First-principles data

CrNiF6 (space group No. 148), -1% (0001) biaxial strain
functional: r2SCAN0
net moment: 0.00 μB per atom

Au2CuIn4 (space group No. 166)
functional: PET-OMat-S (machine-learned potential)
bulk modulus: 64 GPa

Hg2Sn2AsSb3 (space group No. 38)
functional: MS-PBEl
remark: doubtful: it includes the strain energy of another functional's geometry
energy relative to the C2 order: 31.69 meV/atom

titanium phosphide (space group No. 225)
functional: WC+SOC
density of states within about 0.2 eV of the Fermi level: 0.664 states/eV per atom
mean Fermi velocity: 5.054 10⁵ m/s